Sn3Pb3Si2 (Pmm2) (at 1 GPa) was studied in LDA, where its density of electronic states g(E) within roughly 0.2 eV on either side of the Fermi level equals 0.184 states/eV per atom.